{"compound": "In5AlN6", "space_group": "P-4m2", "system": "+1.5% (001) biaxial strain", "method": "PET-OMAD-S (machine-learned potential)", "volume [Å^3/atom]": 14.7}